Calculated properties

- NbNiCuAl [F-43m]: PBEsol formation energy per atom -0.29 eV per atom
- Pt2Cu3 [R-3m]: MACE-MPA-0 (machine-learned potential) formation energy per atom -0.13 eV per atom
- IrRuHfSi₂ [I-4m2, No. 119]: HSE06 formation energy per atom -1.00 eV per atom
- InGa3PSb3 [Pmm2]: PET-OMat-S (machine-learned potential) formation energy per atom -0.13 eV per atom
- ordered Na₂ZrSe₁.₅S₁.₅ [Cm, No. 8]: vdW-DF-cx (remark: doubtful: it includes the strain energy of another functional's geometry) formation energy per atom -1.37 eV per atom
- SnCd₄Se₂Te₃ [R3m, No. 160]: LDA (remark: doubtful: it includes the strain energy of another functional's geometry) formation energy per atom -0.32 eV per atom
- ordered In₀.₈Ga₀.₂As₀.₄Sb₀.₆ [R3m, No. 160]: HSE06 formation energy per atom -0.26 eV per atom
- AuTi₂ [I4/mcm, No. 140]: r2SCAN+SOC (remark: doubtful: it includes the strain energy of another functional's geometry) formation energy per atom -0.23 eV per atom
- YNaAs₂O₇ [C2, No. 5]: r2SCAN formation energy per atom -2.16 eV per atom
- Cs₂S₂O₅ [P1, No. 1]: WC (remark: doubtful: it includes the strain energy of another functional's geometry) formation energy per atom -1.61 eV per atom [measured: Cs2S2O5 (phase not stated): formation enthalpy -1521 kJ/mol (298 K)]
- Mg3Zr [Cmmm]: r2SCAN formation energy per atom 0.07 eV per atom
- GaBNSb [P3m1, No. 156]: TM (remark: doubtful: it includes the strain energy of another functional's geometry) formation energy per atom 0.09 eV per atom
- YIn₂Sc₃N₆ [P-3m1, No. 164]: r2SCAN formation energy per atom -1.36 eV per atom
- Li2Ag2SeTe [P-6m2]: r2SCAN formation energy per atom -0.58 eV per atom
- Ni₂CaSi₂N [I4/mmm, No. 139]: HSE06 formation energy per atom -0.77 eV per atom
- ordered Al₀.₅Ga₀.₅N [P-4m2, No. 115]: LDA (remark: doubtful: it includes the strain energy of another functional's geometry) formation energy per atom -1.18 eV per atom